compound & case & theory & remark & result \\
\hline
amorphous HfO$_{2}$ with 6.7 OH/nm² & tricarbonyl(trimethylenemethane)ruthenium adsorbed on a full inhibitor layer of aniline (bound by aniline + OH* → C6H6N* + H2O; 4.2 per nm²), less one molecule per cell,, simulation cell cross-section 1.19 nm² & transition-state theory on optB88-vdW//r2SCAN+rVV10 & not checked against measurements; one patch of a glass that a learned potential made; with estimated vibrations & base-10 logarithm of the rate constant for desorption of the intact molecule in s⁻¹ at 150 °C 10.5; base-10 logarithm of the rate constant for desorption of the intact molecule in s⁻¹ at 250 °C 11.9; base-10 logarithm of the rate constant for desorption of the intact molecule in s⁻¹ at 350 °C 12.8 \\
bare Ru(0001) surface & tetrakis(ethylmethylamido)hafnium adsorbed on a full inhibitor layer of acetic acid (bound by AcOH → C2H3O2* + ½ H2; 7.6 per nm²), less one molecule per cell,, simulation cell cross-section 1.57 nm² & transition-state theory on r2SCAN+rVV10 & not checked against measurements; with estimated vibrations & base-10 logarithm of the rate constant for desorption of the intact molecule in s⁻¹ at 150 °C 12.9 \\
amorphous MoO3 with 4.1 OH per nm² (a model of molybdenum's native oxide), carrying the product of O-H* + MoO2Cl2 → O-MoO2Cl* + HCl & H2 adsorbed, 1.46 nm² cell & transition-state theory on HSE06-D3(BJ)//r2SCAN+rVV10 & not checked against measurements; one patch of a glass that a learned potential made; the precursor's own reaction is doubtful & base-10 logarithm of the rate constant for desorption of the intact molecule in s⁻¹ at 150 °C 12.2; base-10 logarithm of the rate constant for desorption of the intact molecule in s⁻¹ at 250 °C 12.1; base-10 logarithm of the rate constant for desorption of the intact molecule in s⁻¹ at 350 °C 12.0; base-10 logarithm of the rate constant for desorption of the intact molecule in s⁻¹ at 450 °C 11.9 \\
hydroxylated monoclinic ZrO2(-111), with 4.5 bridging OH per nm² & HfCl4 adsorbed on a full inhibitor layer of bis(dimethylamino)dimethylsilane (bound by SiMe2(NMe2)2 + H* → SiC4H12N* + C2H7N; 2.3 per nm²), 1.33 nm² cell & transition-state theory on ωB97M-V//r2SCAN+rVV10 & not checked against measurements; the reference layer relaxed to a lower form; with estimated vibrations & base-10 logarithm of the rate constant for desorption of the intact molecule in s⁻¹ at 150 °C 12.9 \\
bare Mo(110) & (diisopropylamino)silane adsorbed on a full inhibitor layer of butanethiol (bound by BuSH → C4H9S* + ½ H2; 5.9 per nm²), less one molecule per cell,, 1.54 nm² cell & transition-state theory on optB88-vdW//r2SCAN+rVV10 & not checked against measurements; with estimated vibrations & base-10 logarithm of the rate constant for desorption of the intact molecule in s⁻¹ at 150 °C 11.2; base-10 logarithm of the rate constant for desorption of the intact molecule in s⁻¹ at 250 °C 12.4 \\
amorphous Si$_{3}$N$_{4}$ with 4.3×10¹⁴ cm⁻² NH$_{2}$ and 4.3×10¹⁴ cm⁻² NH & (cyclopentadienyl)trimethoxohafnium adsorbed on a full inhibitor layer of acetylacetone (enol) (bound by Hacac + NH2* → C5H7O2* + NH3; 3.4 per nm²), less one molecule per cell,, simulation cell cross-section 1.16 nm² & transition-state theory on optB88-vdW//r2SCAN+rVV10 & not checked against measurements; one patch of a glass that a learned potential made; the slab has a lower form; with estimated vibrations & base-10 logarithm of the rate constant for desorption of the intact molecule in s⁻¹ at 150 °C 11.8 \\
amorphous SiO2 with 4.1 OH per nm² & Mo(CO)6 adsorbed on a full inhibitor layer of bis(dimethylamino)dimethylsilane (bound by SiMe2(NMe2)2 + H* → SiC4H12N* + C2H7N; 2.1 per nm²), 1.45 nm² cell & transition-state theory on rev-vdW-DF2//r2SCAN+rVV10 & not checked against measurements; one patch of a glass that a learned potential made; the slab has a lower form; with estimated vibrations & base-10 logarithm of the rate constant for desorption of the intact molecule in s⁻¹ at 150 °C 12.3 \\
clean TiN(100) surface & tricarbonyl(trimethylenemethane)ruthenium adsorbed on a full inhibitor layer of aniline (bound by aniline → C6H6N* + ½ H2; 4.5 per nm²), simulation cell cross-section 1.78 nm² & transition-state theory on optB88-vdW//r2SCAN+rVV10 & not checked against measurements; its electronic state is in doubt; with estimated vibrations & base-10 logarithm of the rate constant for desorption of the intact molecule in s⁻¹ at 150 °C 12.5 \\
bare W(110) surface & tetrakis(ethylmethylamido)hafnium adsorbed on a full inhibitor layer of ethanol (bound by EtOH → C2H5O* + ½ H2; 6.7 per nm²), less one molecule per cell,, simulation cell cross-section 1.48 nm² & transition-state theory on optB88-vdW//r2SCAN+rVV10 & not checked against measurements; the reference layer relaxed to a lower form; with estimated vibrations & base-10 logarithm of the rate constant for desorption of the intact molecule in s⁻¹ at 150 °C 9.1; base-10 logarithm of the rate constant for desorption of the intact molecule in s⁻¹ at 250 °C 11.3; base-10 logarithm of the rate constant for desorption of the intact molecule in s⁻¹ at 350 °C 12.7 \\
amorphous TiO$_{2}$ with 4.1 OH/nm² & tetrakis(dimethylamido)hafnium adsorbed on a full inhibitor layer of butylphosphonic acid (bound by BuPO3H2 + OH* → PC4H10O3* + H2O; 3.4 per nm²), less one molecule per cell,, simulation cell cross-section 1.46 nm² & transition-state theory on optB88-vdW//r2SCAN+rVV10 & not checked against measurements; a better pose may have been missed; one patch of a glass that a learned potential made; the adsorbed precursor has a lower state, perhaps behind a barrier; the reference layer relaxed to a lower form; with estimated vibrations & base-10 logarithm of the rate constant for desorption of the intact molecule in s⁻¹ at 150 °C 11.7 \\
amorphous Al$_{2}$O$_{3}$ with 7.2 OH/nm² & tetrakis(dimethylamido)molybdenum adsorbed on a full inhibitor layer of (dimethylamino)trimethylsilane (bound by SiMe3(NMe2) + H* → SiC3H9* + C2H7N; 2.7 per nm²), simulation cell cross-section 1.11 nm² & transition-state theory on rev-vdW-DF2//r2SCAN+rVV10 & not checked against measurements; one patch of a glass that a learned potential made; the slab has a lower form; with estimated vibrations & base-10 logarithm of the rate constant for desorption of the intact molecule in s⁻¹ at 150 °C 12.8 \\
(2×1)-reconstructed Si(100) with each dimer capped by one NH$_{2}$ and one H (NH$_{2}$ groups all on the same side of the row) & (dimethylamino)trimethylsilane adsorbed, simulation cell cross-section 1.18 nm² & transition-state theory on rev-vdW-DF2//r2SCAN+rVV10 & not checked against measurements & base-10 logarithm of the rate constant for desorption of the intact molecule in s⁻¹ at 150 °C 12.6 \\
amorphous Ta$_{2}$O$_{5}$ with 4.7 OH/nm² & HfCl4 adsorbed on a full inhibitor layer of bis(dimethylamino)dimethylsilane (bound by SiMe2(NMe2)2 + H* → SiC4H12N* + C2H7N; 3.1 per nm²), simulation cell cross-section 1.27 nm² & transition-state theory on optB88-vdW//r2SCAN+rVV10 & not checked against measurements; one patch of a glass that a learned potential made; the slab has a lower form; with estimated vibrations & base-10 logarithm of the rate constant for desorption of the intact molecule in s⁻¹ at 150 °C 10.8; base-10 logarithm of the rate constant for desorption of the intact molecule in s⁻¹ at 250 °C 11.9; base-10 logarithm of the rate constant for desorption of the intact molecule in s⁻¹ at 350 °C 12.6 \\
bare Cu(111) surface & H2O adsorbed on a full inhibitor layer of ethanol (bound by EtOH → C2H5O* + ½ H2; 4.7 per nm²), simulation cell cross-section 1.48 nm² & transition-state theory on rev-vdW-DF2//r2SCAN+rVV10 & r2SCAN+rVV10 missed its lab check on layers' densities and losses; includes a rearrangement of the surface & base-10 logarithm of the rate constant for desorption of the intact molecule in s⁻¹ at 150 °C 12.5 \\